First-principles data

At the HSE06 level, Ba$_3$Sc$_2$O$_7$ in I4/mmm shows an electronic density of states near the Fermi level (within about 0.4 eV) of 0.752 states/eV per atom.

At the HSE06 level, the (001) surface of In$_3$Te in Pnma (9.7 Å thick film) (remark: doubtful: it includes the strain energy of another functional's geometry) shows a specific surface energy of 0.23 J m-2.

At the LDA level, cadmium substituting for copper (site 1 of 2) in Cu$_3$AsS$_3$Se in Cm (1 in every 12 substituted) shows an electronic density of states near the Fermi level (within about 0.4 eV) of 0.325 states/eV per atom.

According to r2SCAN, a neutral oxygen vacancy defect (site 4 of 6) in SnTaNbO$_6$ in Cm (27-site supercell) has a net spin magnetisation per cell of 2 Bohr magnetons and a max. atomic spin moment m$_s$ of 0.911 Bohr magnetons.

According to HSE06, zinc substituting for indium in hexagonal GdInO$_3$ (1 in every 6 substituted) (remark: doubtful: it includes the strain energy of another functional's geometry) has a ΔE$_{sub}$ of 2.60 eV.

Experimentally, In2Se (phase not stated) has a density of 6.17 g/cm³. At the PBEsol level, In2Se in C2/m shows a lattice parameter a of 11.88 Å, a lattice constant b of 4.348 Å, a c lattice constant of 7.958 Å, a ρ of 6.518 g/cm3, a mean nearest-neighbour (NN) spacing of 2.812 Å and an interaxial angle β in the conventional cell of 130.1 deg.

At the BEEF-vdW level, the (11$\bar{2}$0) surface of HfTi$_3$Bi$_2$P$_2$ in P3m1 (9.2 Å thick film) shows a WF of 4.36 eV.

At the PBEsol level, the (0001) surface of TaRh$_3$ in R$\bar{3}$m (4.4 Å thick film) shows a calculated VBM–CBM gap of 0.00 eV.

According to AM05, hafnium substituting for titanium in TiNbCo$_6$ in Fm$\bar{3}$m (1 in every 4 substituted) (remark: doubtful: it includes the strain energy of another functional's geometry) has a ΔE$_{sub}$ of 0.10 eV.

According to r2SCAN, the (10$\bar{1}$1) surface of Ac$_2$S$_2$Te in P$\bar{3}$m1 (11.1 Å thick film) has a specific surface energy of 0.92 J m-2.

At the HSE06 level, the (10$\bar{1}$0) surface of HfZr$_2$Ru$_3$ in P$\bar{3}$m1 (7.9 Å thick film) (remark: doubtful: it includes the strain energy of another functional's geometry) shows a specific surface energy of 2.69 J m-2.

According to HSE06, antimony substituting for sulfur (3-fold site) in Ba$_2$LaCu$_5$S$_6$ in C2/m (1 in every 12 substituted) (remark: doubtful: it includes the strain energy of another functional's geometry) has a ΔE$_{sub}$ of 2.57 eV.